Relaxed structures from a DFT study of Sb on Se's site in Ge4SeS3 (P-1)

They can include metastable forms and reference structures, such as a clean host or a free molecule. Learned potentials proposed many of the starting structures, and made any amorphous part.

A periodic cell (Ge72S54SbSe17, atomic moments summing to 0.6 μB), relaxed in r2SCAN+rVV10:
144
Lattice="6.8548 8.5378 -10.6638 6.9353 8.5062 10.6651 10.3842 -8.4173 -10.6642" pbc="T T T"
Sb 17.76 0.874 -17.601
Ge 14.631 1.132 -17.52
Ge 14.256 -0.91 -14.651
Ge 16.47 1.872 -14.586
Ge 13.092 4.735 -14.642
Ge 18.857 4.773 -14.645
Se 14.394 -3.435 -14.407
Se 13.228 2.212 -14.416
Se 18.989 2.244 -14.394
S 16.624 -0.538 -14.323
S 15.457 5.097 -14.334
S 21.223 5.139 -14.332
S 11.467 -3.401 -12.273
S 13.758 -0.587 -12.291
S 10.317 2.244 -12.25
S 12.596 5.056 -12.275
S 18.364 5.098 -12.284
S 16.079 2.272 -12.227
Ge 11.37 -0.982 -11.986
Ge 10.207 4.665 -11.97
Ge 15.976 4.699 -11.977
Ge 13.699 1.831 -11.928
Ge 12.534 7.474 -11.91
Ge 18.298 7.516 -11.926
Ge 10.4 -7.272 -9.567
Ge 12.836 -4.492 -9.407
Ge 9.32 -1.696 -9.433
Ge 15.088 -1.634 -9.445
Ge 11.63 1.146 -9.379
Ge 17.396 1.174 -9.386
Ge 8.138 3.97 -9.417
Ge 13.889 4.011 -9.44
Ge 19.659 4.017 -9.444
Ge 16.216 6.819 -9.383
Ge 21.986 6.813 -9.406
Ge 10.444 6.798 -9.319
S 10.413 -4.864 -9.187
S 21.847 9.264 -9.211
S 12.718 -2.077 -9.121
S 9.247 0.723 -9.081
S 15.012 0.779 -9.085
S 11.524 3.568 -9.093
S 17.289 3.59 -9.107
S 13.827 6.425 -9.07
S 19.6 6.435 -9.096
S 16.138 9.237 -9.107
S 8.063 6.377 -9
S 10.366 9.217 -9.034
S 7.626 -5.017 -7.036
Se 9.814 -2.096 -6.95
S 6.394 0.672 -7.024
S 12.152 0.726 -7.024
Se 14.383 3.62 -6.954
S 5.14 6.315 -7.038
S 10.98 6.378 -6.982
S 16.749 6.409 -7.029
Se 8.628 3.545 -6.939
Se 13.25 9.272 -6.92
Se 19.005 9.288 -6.947
Ge 9.982 -4.656 -6.829
Ge 6.54 -1.726 -6.732
Ge 12.312 -1.683 -6.745
Ge 8.766 1.03 -6.717
Ge 14.517 1.097 -6.718
Ge 5.321 3.929 -6.738
Ge 11.129 3.964 -6.722
Ge 16.89 4.007 -6.738
Ge 13.355 6.747 -6.699
Ge 19.119 6.767 -6.722
Ge 15.762 9.638 -6.738
Ge 10.024 9.711 -6.657
Ge 7.495 6.624 -6.626
Ge 8.449 -1.036 -3.957
Ge 14.223 -0.994 -3.967
Ge 5.051 1.849 -3.967
Ge 10.8 1.884 -3.984
Ge 16.596 1.917 -4.01
Ge 7.265 4.617 -3.956
Ge 13.031 4.667 -3.972
Ge 18.82 4.682 -3.963
Ge 9.647 7.537 -3.984
Ge 15.41 7.585 -3.987
Ge 17.646 10.341 -3.955
Ge 14.245 13.223 -3.969
Ge 11.87 10.321 -3.949
Se 15.544 5.06 -3.773
Se 5.189 -0.674 -3.735
Se 10.955 -0.642 -3.75
Se 16.732 -0.604 -3.734
S 7.416 2.206 -3.656
S 13.168 2.259 -3.698
S 18.957 2.277 -3.654
Se 9.775 5.01 -3.748
S 12.012 7.913 -3.674
S 17.781 7.939 -3.676
Se 14.388 10.703 -3.73
S 16.613 13.585 -3.663
S 16.071 2.267 -1.661
S 2.276 -0.644 -1.578
S 8.05 -0.627 -1.587
S 13.812 -0.573 -1.609
S 4.552 2.176 -1.599
S 10.33 2.21 -1.616
S 6.868 5.036 -1.578
S 12.637 5.07 -1.601
S 9.16 7.857 -1.613
S 14.921 7.889 -1.619
S 11.477 10.72 -1.568
S 13.75 13.549 -1.6
Ge 2.164 1.767 -1.298
Ge 7.945 1.794 -1.304
Ge 13.691 1.853 -1.347
Ge 4.498 4.596 -1.253
Ge 10.266 4.626 -1.261
Ge 16.023 4.679 -1.289
Ge 6.774 7.455 -1.305
Ge 12.535 7.491 -1.32
Ge 11.363 13.141 -1.307
Ge 9.108 10.271 -1.243
Ge 14.881 10.308 -1.246
Ge 13.7 15.97 -1.244
Ge 11.655 1.134 1.23
Ge 10.474 6.782 1.232
Ge 5.876 1.109 1.262
Ge 8.213 3.925 1.291
Ge 13.986 3.949 1.269
Ge 12.803 9.602 1.284
S 5.827 3.533 1.594
S 11.609 3.553 1.59
S 8.105 6.346 1.566
S 13.883 6.355 1.567
S 10.412 9.198 1.583
S 12.696 12.017 1.568
S 8.745 3.51 3.645
S 2.963 3.556 3.629
S 7.547 9.17 3.634
Se 5.199 6.404 3.707
Se 10.968 6.4 3.717
Se 9.76 12.039 3.706
Ge 7.702 6.77 3.928
Ge 9.914 9.523 3.944
Ge 5.317 3.888 3.951
Ge 11.104 3.877 3.956
Ge 9.617 7.449 6.713

A periodic cell (Ge72S54SbSe17, charge +2, atomic moments summing to 0.7 μB), relaxed in r2SCAN+rVV10:
144
Lattice="6.8548 8.5378 -10.6638 6.9353 8.5062 10.6651 10.3842 -8.4173 -10.6642" pbc="T T T"
S 15.433 -2.129 -17.483
Ge 14.63 1.209 -17.496
Ge 14.063 -0.91 -14.625
Ge 16.42 2.035 -14.614
Ge 13.105 4.759 -14.635
Ge 18.87 4.803 -14.642
Se 18.959 2.253 -14.467
S 16.491 -0.461 -14.377
Se 13.23 2.229 -14.416
Se 14.36 -3.419 -14.344
S 15.481 5.097 -14.322
S 21.233 5.16 -14.31
S 13.741 -0.568 -12.268
S 12.61 5.074 -12.271
S 18.386 5.085 -12.269
S 11.451 -3.384 -12.244
S 10.322 2.254 -12.242
S 16.073 2.269 -12.248
Ge 11.349 -0.961 -11.96
Ge 10.217 4.685 -11.969
Ge 15.997 4.703 -11.954
Ge 13.683 1.86 -11.922
Ge 12.567 7.487 -11.906
Ge 18.319 7.506 -11.908
Ge 10.235 -7.159 -9.921
Ge 12.816 -4.525 -9.409
Ge 15.078 -1.651 -9.404
Ge 9.287 -1.637 -9.422
Ge 17.39 1.167 -9.352
Ge 13.89 4.008 -9.41
Ge 19.679 4.004 -9.406
Ge 16.263 6.816 -9.354
Ge 11.63 1.145 -9.342
Ge 8.045 4.222 -9.281
Ge 10.557 6.813 -9.348
Ge 22.016 6.836 -9.296
S 10.395 -4.863 -9.175
S 21.793 9.29 -9.204
S 12.715 -2.11 -9.094
S 15.006 0.769 -9.064
S 11.511 3.561 -9.07
S 17.299 3.584 -9.092
S 13.862 6.431 -9.059
S 10.565 9.205 -9.11
S 16.187 9.238 -9.073
S 9.238 0.77 -9.047
S 19.645 6.425 -9.042
S 8.16 6.74 -8.962
Sb 7.619 8.745 -7.435
S 7.56 -4.939 -7.041
S 6.364 0.736 -7.013
S 12.157 0.7 -6.994
S 11.035 6.401 -6.99
S 16.763 6.406 -7.004
Se 9.801 -2.107 -6.927
Se 14.373 3.614 -6.926
Se 20.119 3.601 -6.912
Se 8.586 3.678 -6.874
Se 13.313 9.27 -6.931
Se 19.061 9.296 -6.935
Ge 9.923 -4.633 -6.802
Ge 10.124 9.56 -6.763
Ge 6.521 -1.675 -6.72
Ge 12.312 -1.705 -6.72
Ge 8.724 1.123 -6.691
Ge 14.52 1.086 -6.7
Ge 11.13 3.995 -6.709
Ge 16.885 3.998 -6.724
Ge 13.408 6.738 -6.688
Ge 19.131 6.765 -6.668
Ge 15.801 9.658 -6.706
Ge 5.281 3.893 -6.649
Ge 7.053 6.79 -5.644
Ge 8.488 -1.032 -3.961
Ge 5.03 1.857 -3.97
Ge 10.839 1.886 -3.973
Ge 16.616 1.921 -3.962
Ge 9.675 7.519 -3.956
Ge 15.401 7.601 -3.951
Ge 14.253 13.245 -3.958
Ge 14.225 -0.969 -3.946
Ge 7.34 4.58 -3.885
Ge 13.043 4.672 -3.947
Ge 18.794 4.685 -3.935
Ge 11.861 10.345 -3.942
Ge 17.638 10.36 -3.948
Se 5.204 -0.654 -3.732
Se 10.99 -0.638 -3.735
Se 16.741 -0.585 -3.717
S 7.412 2.207 -3.671
S 13.203 2.267 -3.663
Se 9.798 4.997 -3.693
Se 15.539 5.075 -3.723
S 17.773 7.951 -3.657
Se 14.37 10.728 -3.687
S 16.622 13.59 -3.666
S 18.965 2.282 -3.621
S 12.015 7.928 -3.649
S 2.3 -0.654 -1.598
S 8.083 -0.615 -1.592
S 13.832 -0.566 -1.58
S 4.553 2.184 -1.591
S 10.36 2.192 -1.597
S 16.053 2.304 -1.577
S 6.857 5.058 -1.586
S 12.644 5.088 -1.574
S 9.138 7.868 -1.619
S 14.92 7.934 -1.574
S 11.429 10.757 -1.576
S 13.758 13.572 -1.572
Ge 2.19 1.745 -1.295
Ge 7.981 1.792 -1.278
Ge 13.649 1.85 -1.303
Ge 6.792 7.453 -1.278
Ge 12.533 7.511 -1.282
Ge 9.054 10.312 -1.293
Ge 11.354 13.177 -1.295
Ge 13.739 15.968 -1.256
Ge 4.472 4.596 -1.207
Ge 10.293 4.601 -1.186
Ge 16.013 4.746 -1.233
Ge 14.893 10.35 -1.205
Ge 6.049 1.121 1.249
Ge 11.685 1.146 1.234
Ge 10.482 6.807 1.249
Ge 8.239 3.938 1.323
Ge 13.953 4.007 1.27
Ge 12.788 9.668 1.301
S 5.861 3.532 1.592
S 11.59 3.567 1.594
S 8.104 6.358 1.559
S 13.855 6.426 1.575
S 10.401 9.224 1.588
S 12.662 12.122 1.639
S 2.942 3.416 3.605
S 8.748 3.525 3.675
Se 5.17 6.364 3.736
Se 10.951 6.42 3.736
S 7.532 9.153 3.656
Ge 5.303 3.836 3.947
Ge 7.685 6.747 3.93
Ge 11.106 3.897 3.97
Ge 9.9 9.502 3.956
Ge 9.631 7.45 6.685

A periodic cell (Ge72S54SbSe17, charge -1), relaxed in r2SCAN+rVV10:
144
Lattice="6.8548 8.5378 -10.6638 6.9353 8.5062 10.6651 10.3842 -8.4173 -10.6642" pbc="T T T"
Sb 17.741 0.863 -17.468
Ge 14.614 1.112 -17.467
Ge 16.583 1.778 -14.771
Ge 14.281 -0.925 -14.635
Ge 13.096 4.724 -14.64
Ge 18.871 4.758 -14.631
Se 13.237 2.207 -14.407
S 16.656 -0.607 -14.316
S 15.457 5.092 -14.335
S 21.243 5.133 -14.338
S 11.491 -3.418 -12.275
S 13.778 -0.609 -12.27
S 10.32 2.228 -12.267
S 16.104 2.242 -12.278
S 12.593 5.045 -12.266
S 18.37 5.079 -12.267
Ge 11.389 -0.998 -11.986
Ge 10.207 4.645 -11.975
Ge 15.981 4.634 -11.979
Ge 13.754 1.817 -11.927
Ge 12.537 7.459 -11.916
Ge 18.3 7.493 -11.927
Ge 13.899 3.996 -9.453
Ge 10.478 -7.328 -9.449
Ge 12.84 -4.502 -9.387
Ge 9.343 -1.698 -9.433
Ge 15.096 -1.651 -9.443
Ge 11.651 1.142 -9.392
Ge 17.414 1.167 -9.394
Ge 8.152 3.956 -9.429
Ge 19.669 4.019 -9.446
Ge 10.447 6.797 -9.353
Ge 16.224 6.813 -9.391
Ge 21.988 6.828 -9.397
S 10.446 -4.883 -9.154
S 21.86 9.253 -9.168
S 12.722 -2.077 -9.104
S 9.269 0.723 -9.115
S 15.032 0.76 -9.096
S 11.528 3.565 -9.096
S 17.3 3.583 -9.099
S 8.067 6.359 -9.064
S 13.836 6.406 -9.093
S 19.597 6.43 -9.103
S 10.383 9.22 -9.064
S 16.137 9.235 -9.114
S 7.635 -5.023 -7.029
Se 9.805 -2.069 -6.952
S 6.417 0.658 -7.025
S 12.167 0.723 -7.027
Se 14.388 3.601 -6.958
S 5.156 6.299 -7.035
S 10.97 6.373 -7.002
S 16.739 6.392 -7.028
Se 18.977 9.27 -6.955
Se 8.628 3.529 -6.944
Se 13.26 9.247 -6.949
Ge 10.003 -4.649 -6.783
Ge 6.553 -1.738 -6.732
Ge 12.301 -1.681 -6.733
Ge 8.799 1.009 -6.741
Ge 14.535 1.079 -6.726
Ge 5.327 3.926 -6.737
Ge 11.12 3.964 -6.723
Ge 16.889 3.994 -6.728
Ge 7.529 6.612 -6.682
Ge 13.35 6.727 -6.718
Ge 19.112 6.754 -6.729
Ge 15.765 9.613 -6.745
Ge 10.007 9.669 -6.69
Ge 8.457 -1.052 -3.968
Ge 14.245 -1.006 -3.974
Ge 5.063 1.846 -3.97
Ge 10.816 1.876 -3.983
Ge 16.605 1.912 -3.994
Ge 7.285 4.606 -3.984
Ge 13.057 4.647 -3.985
Ge 18.84 4.665 -3.97
Ge 9.648 7.539 -3.978
Ge 15.427 7.574 -3.982
Ge 11.887 10.307 -3.988
Ge 17.672 10.331 -3.972
Ge 14.25 13.211 -3.966
Se 10.965 -0.653 -3.753
Se 9.793 5.006 -3.753
Se 15.568 5.044 -3.762
Se 5.197 -0.682 -3.741
S 7.435 2.192 -3.676
S 13.189 2.243 -3.692
S 18.969 2.267 -3.661
Se 4.026 4.962 -3.742
S 12.022 7.902 -3.686
S 17.801 7.927 -3.681
Se 8.669 10.655 -3.706
Se 14.408 10.685 -3.749
S 16.62 13.581 -3.67
S 2.279 -0.658 -1.582
S 8.056 -0.641 -1.597
S 13.819 -0.6 -1.612
S 4.571 2.154 -1.599
S 10.335 2.191 -1.614
S 16.093 2.237 -1.636
S 6.891 5.009 -1.593
S 12.652 5.052 -1.616
S 9.168 7.841 -1.6
S 14.93 7.878 -1.615
S 11.49 10.697 -1.591
S 13.758 13.525 -1.598
Ge 2.169 1.76 -1.283
Ge 7.944 1.782 -1.317
Ge 13.713 1.828 -1.329
Ge 4.521 4.565 -1.251
Ge 10.276 4.606 -1.266
Ge 16.045 4.646 -1.271
Ge 6.781 7.433 -1.294
Ge 12.543 7.476 -1.329
Ge 14.878 10.299 -1.262
Ge 11.376 13.116 -1.311
Ge 9.115 10.256 -1.218
Ge 13.697 15.954 -1.225
Ge 5.902 1.087 1.232
Ge 11.673 1.114 1.231
Ge 10.492 6.777 1.229
Ge 8.231 3.918 1.286
Ge 14.021 3.929 1.283
Ge 12.824 9.594 1.283
S 5.85 3.515 1.572
S 11.633 3.538 1.571
S 8.119 6.34 1.575
S 13.9 6.347 1.569
S 10.434 9.192 1.573
S 12.705 12.006 1.569
S 2.984 3.53 3.64
S 8.761 3.486 3.641
S 7.562 9.152 3.64
Se 5.206 6.382 3.711
Se 10.978 6.38 3.712
Se 9.765 12.023 3.706
Ge 11.127 3.849 3.936
Ge 5.336 3.858 3.933
Ge 7.707 6.757 3.942
Ge 9.928 9.506 3.94
Ge 9.624 7.444 6.711
Se 6.365 7.807 6.932

A periodic cell (Ge72S54SbSe17, charge +1), relaxed in r2SCAN+rVV10:
144
Lattice="6.8548 8.5378 -10.6638 6.9353 8.5062 10.6651 10.3842 -8.4173 -10.6642" pbc="T T T"
S 15.413 -2.064 -17.524
Ge 14.621 1.21 -17.513
Ge 18.855 4.8 -14.658
Ge 14.085 -0.908 -14.643
Ge 16.417 1.997 -14.627
Ge 13.094 4.754 -14.638
Se 18.957 2.247 -14.475
Se 14.368 -3.417 -14.372
S 16.507 -0.484 -14.378
Se 13.222 2.225 -14.422
S 15.47 5.091 -14.338
S 21.222 5.154 -14.339
S 11.447 -3.387 -12.27
S 13.741 -0.57 -12.275
S 10.317 2.257 -12.27
S 16.075 2.257 -12.265
S 12.592 5.063 -12.27
S 18.37 5.085 -12.284
Ge 11.346 -0.966 -11.976
Ge 10.197 4.687 -11.98
Ge 15.981 4.696 -11.971
Ge 13.68 1.853 -11.934
Ge 12.551 7.472 -11.903
Ge 18.309 7.508 -11.927
Ge 10.278 -7.165 -9.845
Ge 12.818 -4.498 -9.412
Ge 9.287 -1.626 -9.431
Ge 15.075 -1.632 -9.427
Ge 11.622 1.171 -9.358
Ge 17.388 1.18 -9.378
Ge 13.876 4.019 -9.432
Ge 19.668 4.023 -9.429
Ge 16.25 6.823 -9.371
Ge 8.032 4.276 -9.274
Ge 10.48 6.852 -9.34
Ge 22.015 6.86 -9.307
S 10.384 -4.824 -9.207
S 21.785 9.319 -9.21
S 12.709 -2.082 -9.108
S 9.232 0.788 -9.054
S 15.004 0.782 -9.088
S 11.496 3.585 -9.075
S 17.285 3.597 -9.101
S 13.851 6.434 -9.076
S 19.63 6.44 -9.078
S 10.53 9.239 -9.1
S 16.175 9.247 -9.088
S 8.108 6.786 -8.884
Sb 7.569 8.886 -7.353
S 7.574 -4.932 -7.054
Se 15.556 -2.033 -6.953
S 6.354 0.745 -7.017
S 12.144 0.719 -7.009
S 11.017 6.421 -6.988
S 16.75 6.416 -7.017
Ge 9.946 -4.647 -6.851
Se 9.798 -2.115 -6.944
Se 14.36 3.623 -6.948
Se 20.105 3.622 -6.935
Se 8.576 3.68 -6.886
Se 13.309 9.274 -6.929
Se 19.048 9.299 -6.938
Ge 6.516 -1.666 -6.726
Ge 12.303 -1.688 -6.734
Ge 8.717 1.13 -6.699
Ge 14.511 1.095 -6.719
Ge 5.267 3.957 -6.661
Ge 11.11 4.017 -6.711
Ge 16.871 4.011 -6.731
Ge 13.395 6.741 -6.701
Ge 19.13 6.765 -6.702
Ge 10.114 9.619 -6.738
Ge 15.795 9.66 -6.721
Ge 7.121 6.808 -5.708
Ge 8.471 -1.034 -3.96
Ge 14.22 -0.976 -3.979
Ge 5.054 1.844 -3.963
Ge 10.808 1.898 -3.98
Ge 16.598 1.94 -4.01
Ge 13.033 4.682 -3.976
Ge 18.801 4.687 -3.961
Ge 9.649 7.521 -3.965
Ge 15.389 7.624 -3.973
Ge 11.86 10.346 -3.962
Ge 17.637 10.36 -3.976
Ge 14.238 13.252 -3.957
Ge 7.285 4.533 -3.901
Se 16.736 -0.573 -3.778
Se 15.534 5.097 -3.756
Se 5.191 -0.67 -3.732
Se 10.972 -0.632 -3.75
S 13.18 2.275 -3.698
S 18.954 2.287 -3.666
Se 9.777 5.001 -3.718
S 12.002 7.93 -3.674
S 17.764 7.958 -3.672
Se 14.37 10.732 -3.707
S 16.61 13.602 -3.678
S 7.44 2.139 -3.649
S 8.075 -0.658 -1.583
S 2.264 -0.635 -1.603
S 13.823 -0.565 -1.614
S 4.562 2.185 -1.594
S 10.354 2.198 -1.6
S 16.051 2.297 -1.635
S 6.867 5.025 -1.556
S 12.634 5.095 -1.601
S 9.131 7.859 -1.619
S 14.903 7.939 -1.592
S 11.428 10.75 -1.593
S 13.74 13.585 -1.581
Ge 2.177 1.774 -1.322
Ge 7.975 1.76 -1.285
Ge 13.659 1.86 -1.34
Ge 16.002 4.723 -1.271
Ge 6.785 7.422 -1.28
Ge 12.516 7.518 -1.307
Ge 9.052 10.3 -1.304
Ge 11.343 13.175 -1.314
Ge 13.679 15.999 -1.294
Ge 4.478 4.591 -1.218
Ge 10.274 4.61 -1.223
Ge 14.881 10.354 -1.23
Ge 6.026 1.118 1.244
Ge 11.684 1.146 1.229
Ge 10.477 6.82 1.235
Ge 8.23 3.947 1.303
Ge 13.954 4.016 1.26
Ge 12.792 9.696 1.295
S 5.853 3.531 1.58
S 11.593 3.572 1.575
S 8.101 6.369 1.565
S 13.851 6.44 1.568
S 10.407 9.238 1.567
S 12.65 12.153 1.618
S 2.937 3.477 3.61
S 7.53 9.171 3.631
S 8.752 3.528 3.66
Se 10.95 6.425 3.719
Ge 5.302 3.861 3.934
Ge 7.679 6.77 3.932
Ge 9.9 9.519 3.936
Ge 11.112 3.899 3.951
Ge 9.62 7.462 6.692

A periodic cell (Ge72S54SbSe17, charge +3), relaxed in r2SCAN+rVV10:
144
Lattice="6.8548 8.5378 -10.6638 6.9353 8.5062 10.6651 10.3842 -8.4173 -10.6642" pbc="T T T"
Ge 14.634 1.189 -17.335
Ge 13.07 4.743 -14.604
Ge 18.834 4.862 -14.63
Ge 14.126 -0.902 -14.495
Ge 16.302 1.906 -14.412
Se 13.214 2.21 -14.356
Se 14.359 -3.432 -14.33
Se 18.868 2.298 -14.294
S 15.445 5.116 -14.293
S 21.208 5.156 -14.296
S 16.438 -0.501 -14.063
S 11.464 -3.407 -12.198
S 10.263 2.217 -12.248
S 12.584 5.055 -12.238
S 18.351 5.086 -12.248
S 13.647 -0.568 -12.148
S 15.991 2.33 -12.092
Ge 10.196 4.645 -11.97
Ge 11.285 -0.976 -11.908
Ge 15.938 4.763 -11.919
Ge 12.552 7.483 -11.899
Ge 18.324 7.491 -11.861
Ge 13.594 1.868 -11.835
Ge 10.295 -7.153 -10.044
Ge 8.095 3.945 -9.545
Ge 9.271 -1.666 -9.369
Ge 15.042 -1.635 -9.381
Ge 13.918 3.986 -9.402
Ge 19.674 4.015 -9.372
Ge 10.604 6.807 -9.36
Ge 22.086 6.803 -9.351
Ge 12.807 -4.525 -9.313
Ge 11.612 1.151 -9.309
Ge 17.379 1.188 -9.311
Ge 16.338 6.791 -9.339
S 8.131 6.429 -9.222
S 10.411 -4.898 -9.076
S 11.515 3.574 -9.059
S 13.934 6.401 -9.099
S 16.264 9.22 -9.097
S 12.678 -2.098 -9.041
S 9.196 0.777 -9.006
S 14.993 0.778 -9.027
S 17.291 3.617 -9.023
S 19.702 6.422 -9.021
S 10.416 9.197 -9.003
S 21.971 9.207 -9.04
S 7.546 -4.964 -6.973
S 6.361 0.67 -6.981
S 12.139 0.715 -6.959
S 5.4 6.192 -6.968
Ge 7.721 6.248 -6.972
S 11.102 6.398 -7.008
S 16.812 6.414 -6.954
Se 13.419 9.204 -6.974
Se 9.781 -2.09 -6.884
Se 15.552 -2.024 -6.906
Se 14.369 3.617 -6.903
Se 8.556 3.77 -6.935
Se 19.083 9.278 -6.896
Ge 9.907 -4.634 -6.704
Ge 6.515 -1.754 -6.675
Ge 12.298 -1.693 -6.684
Ge 8.672 1.067 -6.677
Ge 14.51 1.085 -6.663
Ge 5.358 3.767 -6.728
Ge 11.16 4.022 -6.707
Ge 16.89 4.005 -6.663
Ge 13.516 6.706 -6.74
Ge 15.877 9.616 -6.746
Ge 10.504 9.755 -6.675
Ge 19.19 6.749 -6.649
Sb 8.22 8.637 -5.682
Ge 15.414 7.531 -3.974
Ge 14.244 13.219 -3.962
Ge 8.478 -1.018 -3.942
Ge 14.228 -0.97 -3.925
Ge 5.03 1.859 -3.929
Ge 10.872 1.885 -3.943
Ge 16.644 1.891 -3.92
Ge 13.073 4.626 -3.928
Ge 7.154 4.673 -3.874
Ge 18.798 4.689 -3.901
Ge 17.63 10.316 -3.948
Ge 11.777 10.421 -3.917
Se 5.22 -0.667 -3.722
Se 10.987 -0.633 -3.69
Se 9.715 5.046 -3.723
Se 15.562 5.006 -3.663
Ge 9.676 7.447 -3.737
S 11.905 7.964 -3.715
Se 14.311 10.685 -3.745
S 16.616 13.555 -3.654
S 13.239 2.236 -3.605
S 7.391 2.288 -3.642
S 18.981 2.272 -3.641
S 17.76 7.914 -3.63
S 2.306 -0.67 -1.592
S 8.069 -0.588 -1.592
S 10.343 2.23 -1.587
S 12.63 5.076 -1.569
S 9.083 7.883 -1.565
S 14.855 7.888 -1.608
S 13.74 13.537 -1.569
S 13.844 -0.597 -1.541
S 4.563 2.155 -1.543
S 16.098 2.25 -1.466
S 6.82 5.036 -1.515
S 11.431 10.742 -1.527
Ge 2.206 1.741 -1.314
Ge 7.95 1.825 -1.281
Ge 12.498 7.485 -1.277
Ge 14.821 10.302 -1.276
Ge 11.332 13.172 -1.262
Ge 13.726 15.941 -1.28
Ge 13.649 1.8 -1.229
Ge 4.442 4.574 -1.176
Ge 10.281 4.614 -1.164
Ge 16.047 4.726 -1.159
Ge 6.655 7.426 -1.109
Ge 9.09 10.316 -1.139
Ge 5.942 1.129 1.226
Ge 11.761 1.126 1.264
Ge 8.197 3.922 1.348
Ge 13.973 3.961 1.33
Ge 10.472 6.76 1.305
Ge 12.782 9.559 1.289
S 12.671 11.983 1.55
S 5.81 3.527 1.644
S 11.604 3.544 1.601
S 8.097 6.349 1.613
S 13.844 6.383 1.613
S 10.395 9.177 1.604
S 2.888 3.507 3.717
S 8.748 3.486 3.682
S 7.528 9.167 3.702
Se 10.948 6.384 3.777
Se 9.78 12.026 3.764
Ge 5.269 3.875 4.004
Ge 11.103 3.857 3.98
Ge 7.673 6.759 3.974
Ge 9.896 9.498 3.982
Ge 9.651 7.424 6.697
Se 6.373 7.798 6.936

A periodic cell (Ge32S24SbSe7, charge +1), relaxed in r2SCAN+rVV10:
64
Lattice="2.3529 -11.3034 -0.0003 -11.5463 -0.0593 -0.0006 -3.515 2.8268 -10.6645" pbc="T T T"
Ge -1.211 -7.324 -9.775
Ge -6.868 -7.443 -9.36
Ge -10.267 -4.632 -9.397
Ge -4.54 -4.619 -9.383
Ge -8.026 -1.807 -9.425
Ge -5.699 0.958 -9.399
Ge -2.211 -1.785 -9.343
S -3.499 -7.878 -9.227
S -12.714 -5.007 -9.217
Ge -11.437 0.989 -9.248
S -10.398 -2.225 -9.065
S -8.075 0.61 -9.059
S -6.913 -5.043 -9.018
S -4.594 -2.228 -9.034
S -13.816 0.563 -8.954
S -9.238 -7.902 -8.924
Sb -0.603 -7.764 -7.142
S -3.909 -5.105 -7.011
S -9.78 -4.976 -6.996
S -5.226 0.592 -7.02
Se -6.218 -7.828 -6.884
Ge -3.691 -7.463 -6.901
Ge -1.557 -4.797 -6.872
Se -7.528 -2.159 -6.916
S -10.888 0.573 -6.927
Se -1.693 -2.254 -6.849
Ge -10.733 -1.849 -6.665
Ge -5.044 -1.785 -6.661
Ge -8.5 0.943 -6.671
Ge -7.421 -4.656 -6.64
Ge -2.874 0.894 -6.595
Ge -9.559 -7.327 -6.533
Ge -9.935 -9.562 -3.97
Ge -4.19 -9.535 -3.971
Ge -7.713 -6.757 -3.884
Ge -1.994 -6.692 -3.869
Ge -11.088 -3.873 -3.924
Ge -5.292 -3.89 -3.911
Ge -8.847 -1.148 -3.949
Ge -3.093 -1.137 -3.941
S -1.819 -9.117 -3.679
Se -10.989 -6.409 -3.743
Se -5.182 -6.413 -3.698
Se -12.13 -0.778 -3.708
Se -6.347 -0.747 -3.717
S -7.588 -9.169 -3.595
S -8.712 -3.541 -3.621
S -2.918 -3.535 -3.601
S -4.659 -9.2 -1.584
S 1.066 -9.118 -1.608
S -5.791 -3.547 -1.551
S -9.249 -0.719 -1.567
S -3.485 -0.677 -1.571
S -8.114 -6.36 -1.523
S -2.313 -6.342 -1.507
S -0.006 -3.495 -1.536
Ge -7.024 -9.629 -1.275
Ge -1.314 -9.566 -1.327
Ge 1.036 -6.698 -1.253
Ge -4.713 -6.778 -1.21
Ge -8.187 -3.93 -1.249
Ge -2.405 -3.905 -1.248
Ge -11.609 -1.139 -1.238
Ge -5.853 -1.124 -1.213

A periodic cell (Ge32S24SbSe7, charge +3), relaxed in HSE06 with forces of up to 0.12 eV/Å left:
64
Lattice="2.3529 -11.3034 -0.0003 -11.5463 -0.0593 -0.0006 -3.515 2.8268 -10.6645" pbc="T T T"
Ge -6.877 -7.342 -9.527
Ge -4.614 -4.562 -9.45
Ge -2.318 -1.846 -9.469
Ge -11.343 0.909 -9.517
Ge -10.303 -4.705 -9.376
Ge -8.08 -1.743 -9.443
Ge -5.635 1.06 -9.413
S -9.266 -7.943 -9.268
S -13.782 0.552 -9.34
S -3.449 -7.805 -9.139
S -12.733 -5.097 -9.145
S -6.992 -4.937 -9.129
S -10.465 -2.296 -9.082
S -4.704 -2.153 -9.134
S -8.026 0.708 -9.092
Ge -1.253 -7.302 -8.406
S -4.099 -4.95 -7.074
S -10.863 0.569 -7.138
Ge -2.606 0.563 -7.075
Ge -9.095 -7.473 -7.035
S -9.664 -5.231 -7.001
S -4.926 0.607 -7.045
Se -6.647 -7.693 -6.912
Se -7.606 -2.08 -6.95
Se -1.921 -1.809 -6.905
Ge -3.599 -7.255 -6.796
Ge -1.758 -4.955 -6.808
Ge -5.058 -1.807 -6.752
Ge -8.561 1.039 -6.761
Ge -7.327 -4.599 -6.737
Ge -10.836 -1.779 -6.75
Sb -11.188 -8.479 -5.627
Ge -4.22 -9.496 -3.979
Ge -11.08 -3.839 -3.986
Ge -5.37 -3.827 -3.978
Ge -8.839 -1.159 -4.006
Ge -3.193 -1.067 -3.953
Ge -7.754 -6.711 -3.927
Ge -2.09 -6.617 -3.821
Se -12.152 -0.78 -3.801
Se -6.342 -0.717 -3.789
Ge -9.734 -9.702 -3.712
S -7.537 -9.164 -3.672
Se -5.254 -6.367 -3.746
S -8.705 -3.56 -3.685
S -2.992 -3.444 -3.672
S -1.861 -9.039 -3.618
Se -11.081 -6.365 -3.61
S -4.681 -9.157 -1.608
S 1.145 -9.148 -1.607
S -8.097 -6.342 -1.581
S -5.829 -3.498 -1.609
S -0.042 -3.502 -1.625
S -9.221 -0.741 -1.646
S -3.5 -0.64 -1.613
S -2.44 -6.226 -1.521
Ge -7.017 -9.642 -1.264
Ge -1.272 -9.548 -1.31
Ge -8.206 -3.903 -1.336
Ge -2.473 -3.798 -1.317
Ge -5.882 -1.086 -1.307
Ge -10.419 -6.785 -1.155
Ge -4.816 -6.719 -1.249
Ge -11.591 -1.169 -1.247
